With DFT-r2SCAN, we obtain for AlO6TaTi (P42nm) an O 2p PDOS per atom integrated over occupied states of 5.0 and a normalized first moment of the occupied O 2p projected density of states about the VBM of -2.96 eV.